Calculated properties

Within r²SCAN on HSE06 geometries, the Li(Mg)–Ga(Mg) complex in MgO in Fm-3m, no. 225 (charge +1, spin 1/2, about Cs symmetry, nucleus: Ga with 6 O at 1.99 to 2.06 Å, part of the defect, 3.61 Å from the atom with the most spin) (remark: HSE06, which gave the structure, may spread the hole too far) is found to have a C_Q(⁶⁹Ga) of -3.03 MHz and a Voronoi spin population of the atom of -0.001 electrons.

Within PBEsol on HSE06 geometries, the Be(i)–B(Ga) complex in wurtzite GaN (charge +1, spin 1/2, about Cs symmetry, nucleus: Ga with 4 N at 1.94 to 2.04 Å, 3.29 Å from the atom with the most spin) (remark: this charge is never the stable one) is found to have a C_Q(⁶⁹Ga) of -14.4 MHz and a Voronoi spin population of the atom of 0.036 electrons.